Computed values

Compound; Symmetry; Case; Functional; Remark; Result
FeNb4S8; P63/mmc; -; r2SCAN; -; volume 18.2 Å³ per atom
Li5TaO5; C2/m; hydrogen in an interstitial position (H_{i}); DD-RSH-CAM; -; "transition level above valence band (+1/-1) 4.63 eV; transition level below conduction band (+1/-1) 2.67 eV"
Pd2RhTe4; C2/m; (100) surface, ending in Pd over Te; r2SCAN; -; work function 4.90 eV
hafnia (HfO2); Pca21; magnesium–titanium defect pair (MgHf–TiHf); HSE06; Mg_Hf–Ti_Hf(-4) may not be converged; binding energy (positive if they attract) (Mg_Hf(-2) + Ti_Hf(-2) → Mg_Hf–Ti_Hf(-4)) -0.58 eV
DyCr2Si2; I4/mmm; (001) facet, terminated by a half-occupied layer of Dy over Si; r2SCAN; -; work function 3.05 eV
Zn2SnSiP4; I-4; zinc-on-tin antisite defect (ZnSn); r2SCAN with HSE06 band edges; further charges may be stable; "unpaired electrons (charge 0) 0.00; unpaired electrons (charge -1) 1; unpaired electrons (charge -2) 0.00"
magnesium sulfide (MgS); F-43m; sulfur self-interstitial (S_{i}); r2SCAN with HSE06 band edges; -; emission width at 300 K (hole capture at charge -2) 0.52 eV
Ba7B4S13; C2/c; -; r2SCAN+rVV10; -; "energy above hull 0.0 meV/atom; cohesive energy 5.13 eV/atom; density 3.84 g/cm³"
lithium niobate-type magnesium titanate; -; vacant titanium site (VTi); r2SCAN with HSE06 band edges; further charges may be stable; "zero phonon line (hole capture at charge -1) 2.58 eV; relaxation energy (hole capture at charge -1) 1.88 eV; mean phonon energy (hole capture at charge -1) 37 meV; lower bound on the Huang Rhys factor (hole capture at charge -1) 50.5; classical barrier to nonradiative capture (hole capture at charge -1) 0.07 eV"
Heusler DyPd2Sn; -; (111) facet, terminated by a half-occupied layer of Sn over Pd; r2SCAN; -; work function 4.50 eV
Mg2HgCdSe4; I-42m; (101) facet, terminated by a half-occupied layer of Hg over Se, from the bulk band edges; HSE06; -; electron affinity 4.55 eV
cadmium telluride (CdTe); -; indium–sodium defect pair (InCd–NaCd); HSE06; -; "binding energy (positive if they attract) (Fermi level at the valence band's top) 0.32 eV; binding energy (positive if they attract) (Fermi level at mid-gap) 0.32 eV; binding energy (positive if they attract) (Fermi level at the conduction band's bottom) 0.32 eV; binding energy (positive if they attract) (between neutral defects) 1.83 eV"